r2SCAN+rVV10 run on α-cristobalite SiO₂(101) terminated by 4.9 non-geminal single silanol groups per nm², reaction O-SiMe3* + AlMe3 → O-AlMe2* + SiMe4 (inhibitor's displacement; following O-H* + SiMe3(NMe2) → O-SiMe3* + HNMe2; the grafted Si is bonded to one O of the surface), 1.63 nm² cell (remark: not checked against measurements) finished: barrier height referenced to the adsorbed state = 2.16 eV, E_TS relative to separated reactants = 0.97 eV, E_b,rev referenced to the adsorbed products = 2.34 eV
ωB97M-V//r2SCAN+rVV10 run on H-covered Si(001)-2×1, reaction Si2H6(g) + H* → SiH3* + SiH4(g) (exchange with a surface group; the molecule's Si atom gives one of its own H atoms to the leaving group, and takes the surface's) at a surface Si atom, 2.36 nm² cell (remark: not checked against measurements) finished: barrier height referenced to the adsorbed state = 1.92 eV, E_TS relative to separated reactants = 1.43 eV, E_b,rev referenced to the adsorbed products = 1.95 eV, overall energy barrier including desorption (largest rise from any state to a later one) = 1.92 eV